DFT results

Calculations on LiTiRhPb in F4̄3m, no. 216 with DFT (PBEsol) yield a volume of 15.8 Å³ per atom.

With HSE06 hybrid DFT, we obtain for NaLiCdO2 in C2/m (+2.25% biaxial strain in the (001) plane) a volume of 13.4 Å³ per atom.

Calculations on AuPbBi in F4̄3m, no. 216 with r2SCAN meta-GGA yield a volume of 28.7 Å³ per atom.

Calculations on TaMoN₂ in Cmc2₁, no. 36 with MS0 yield a volume of 10.4 Å³ per atom.

With DFT (PBEsol), we obtain for Ra₂SrCaBr₈ in C2/m, no. 12 (uniaxial strain ∥ [010]: +1%) a volume of 35.0 Å³ per atom.

With optB88-vdW, we obtain for Zn₃HgSn₈ in Pm3̄m, no. 221 a volume of 26.9 Å³ per atom.

Calculations on TiPtAuZn in I4̄m2, no. 119 with DFT (PBEsol) yield a volume of 15.3 Å³ per atom.

With HSE06+D3, we obtain for TeSe₂ in C2, no. 5 a volume of 30.5 Å³ per atom.